Computed values

Task: estimate the r2SCAN result for As substituting for Ge in Y8CGe3Te4 (R-3m) (1 in 6).
Answer: substitution energy E_sub -1.86 eV

Q: What does PBEsol give for the (11-20) Al2 As3 Ga1 surface (P3m1, #156) (6.0-Å-thick slab)?
A: The E_surf is 0.82 J/m².

Q: What does PBEsol give for the (010) surface of Sn2BiSbSe5 (Cm) (11.7 Å film)?
A: The VBM depth below vacuum is 4.50 eV.

Q: What does HSE06 give for the neutral selenium self-interstitial in S4 Se1 Te1 Zn6 (Cm, #8) (simulation box of 36 atoms)?
A: The theoretical maximum bandgap in the neighbourhood of the Fermi energy is 2.135 eV and the theoretical energy gap between occupied and unoccupied states is 2.135 eV.

Q: What does optB88-vdW give for silicon at the aluminum position in Al1 C4 Ru1 Ti6 (P-6m2, #187) (on 1 of 4 sublattice sites)?
A: The near-Fermi-level density of states (DOS, window half-width ≈ 0.4 eV) is 0.387 states/eV per atom.

Task: estimate the HSE06 result for a neutral indium antisite on the iridium site (14-fold site) in In4 Ir3 Rh1 (I4/mmm, #139) (32-atom simulation cell, with respect to the elemental phases) (remark: doubtful: it includes the strain energy of another functional's geometry).
Answer: defect formation enthalpy ΔHf 2.18 eV

Q: What does r²SCAN+SOC give for the (0001) P1 Pt6 Y2 surface (R-3m, #166) (11.3-Å-thick slab) (remark: doubtful: it includes the strain energy of another functional's geometry)?
A: The E_surf is 1.08 J/m².

Task: estimate the r2SCAN result for gold at the cadmium position in wurtz-stannite Cu2CdSiSe4 (on 1 of 4 sublattice sites).
Answer: theoretical maximum bandgap in the neighbourhood of the Fermi energy 0.849 eV and theoretical energy gap between occupied and unoccupied states 0.000 eV

Task: estimate the PBEsol result for the (100) Hg3 Te4 Zn1 surface (I-42m, #121) (12.8-Å-thick slab).
Answer: E_surf 0.43 J/m²

Task: estimate the PBEsol result for Eu2 H6 Ru1 (Fm-3m, #225).
Answer: largest single-site spin moment (m_max) 6.725 μB

Task: estimate the BEEF-vdW result for the (010) Bi1 Co1 Cu1 In1 surface (Pmc21, #26) (16.4-Å-thick slab).
Answer: workfunction 4.42 eV

Task: estimate the HSE06 result for a (101)-oriented slab of Nb1 Pd1 (film thickness ~9 Å, {111}-oriented with respect to the parent cubic axes).
Answer: theoretical bandgap energy 0.00 eV

Task: estimate the r2SCAN result for Ti3TaMn2 (P4/mmm).
Answer: E_form -0.04 eV/atom

Task: estimate the r2SCAN result for Au4 Ca2 O7 S1 (P1, #1) (closely spaced impurity pair).
Answer: energy change ΔE on forming the pair from isolated defects -0.461 eV

Q: What does r2SCAN give for indium at the yttrium position in Bi1 O2 Y2 (I4/mmm, #139) (on 1 of 10 sublattice sites)?
A: The substitution energy E_sub is 5.20 eV.

Q: What does HSE06+D3(BJ) give for Sn1 Te4 Zr1 (P2/m, #10) (remark: doubtful)?
A: The near-Fermi-level density of states (DOS, window half-width ≈ 0.2 eV) is 0.258 states/eV per atom.